GaIn2ScN4 [P3m1] ((0001)-plane biaxial strain: +1.2%) was studied in HSE, where its calculated bandgap equals 1.78 eV.

Within r²SCAN, Ta2NbVO10 [Pm] (+2% uniaxial strain along [100]) is found to have a calculated bandgap of 1.80 eV.

AlBiSb2Te6 [R3m] ((0001)-plane biaxial strain: +2.4%) was studied in optB88-vdW (remark: doubtful: the gap is so narrow that the bands may be crossed or inverted), where its calculated bandgap equals 0.11 eV.

Within HSE06@PBE, Al5PAs4 [I-4] ((001)-plane biaxial strain: -1.5%) is found to have a calculated bandgap of 1.99 eV.

Within GGA-PBEsol, omega-phase Ti (pressurized to 12 GPa) is found to have a calculated bandgap of 0.00 eV. Measurements on Ti (hexagonal) at ambient pressure find a band gap of 0 eV (a metal, no gap).

Sn2Ge5Si [P3m1] (+2.25% uniaxial strain along [0001], other dimensions held) was studied in LAK, where its calculated bandgap equals 0.00 eV.

A sheet of In3AlGa2Se6 was studied in PW91, where its calculated bandgap equals 1.80 eV.

AgPO3 [R3m] was studied in GW (G0W0 from PBE), where its calculated bandgap equals 3.20 eV.